{"formula": "PtZrGe", "sg": "Pnma, no. 62", "case": "Ir in dilute solid solution", "xc": "r2SCAN", "remark": "it replaces Pt; with a chemical potential of -1.44 eV for the replaced atom", "heat of solution from its element [eV]": -1.10}
{"formula": "white tin (Sn)", "case": "Ta in dilute solid solution", "xc": "r2SCAN", "remark": "it replaces Sn", "heat of solution from its element [eV]": 2.06, "change of volume [Å³ per solute atom]": -5.7, "strongest binding with a neighbouring vacancy [eV]": -0.09}
{"formula": "InPt5P", "sg": "P4/mmm, no. 123", "case": "Al in dilute solid solution", "xc": "r2SCAN", "remark": "it replaces In; with a chemical potential of -2.02 eV for the replaced atom", "heat of solution from its element [eV]": -2.98}
{"formula": "vasilite (Pd16S7)", "case": "As in dilute solid solution", "xc": "r2SCAN", "remark": "it replaces S; with a chemical potential of -0.89 eV for the replaced atom", "heat of solution from its element [eV]": -0.64}
{"formula": "δ-Al3FeSi2", "sg": "Pbcn, no. 60", "case": "P in dilute solid solution", "xc": "r2SCAN", "remark": "it replaces Si; with a chemical potential of 0.0 eV for the replaced atom", "heat of solution from its element [eV]": -0.30}
{"formula": "Mo2RuB2", "sg": "Pnnm", "case": "dilute Sc solute", "xc": "r2SCAN", "remark": "it replaces Mo; with a chemical potential of -0.34 eV for the replaced atom", "heat of solution from its element [eV]": -1.52}
{"formula": "delta-VN", "case": "S in dilute solid solution", "xc": "r2SCAN", "remark": "it replaces N; with a chemical potential of -1.58 eV for the replaced atom", "heat of solution from its element [eV]": 0.77}
{"formula": "Al9Co2", "sg": "P2_1/c, no. 14", "case": "Bi in dilute solid solution", "xc": "r2SCAN", "remark": "it replaces Al; with a chemical potential of -0.06 eV for the replaced atom", "heat of solution from its element [eV]": 1.71}
{"formula": "MnB4", "sg": "Pnnm, no. 58", "case": "Cu in dilute solid solution", "xc": "r2SCAN", "remark": "it replaces B; with a chemical potential of -0.09 eV for the replaced atom", "heat of solution from its element [eV]": 2.45}
{"formula": "D8m V5Si3", "case": "As in dilute solid solution", "xc": "r2SCAN", "remark": "it replaces Si; with a chemical potential of -1.19 eV for the replaced atom", "heat of solution from its element [eV]": -1.27}
{"formula": "CrNiSi", "sg": "Pnma", "case": "dilute Hf solute", "xc": "r2SCAN", "remark": "it replaces Cr; with a chemical potential of -0.33 eV for the replaced atom", "heat of solution from its element [eV]": -1.31}
{"formula": "bcc W", "case": "Y in dilute solid solution", "xc": "r2SCAN", "remark": "it replaces W", "heat of solution from its element [eV]": 2.37, "heat of solution at saturation [eV]": 2.37, "change of volume [Å³ per solute atom]": 6.5, "strongest binding with a neighbouring vacancy [eV]": 0.70}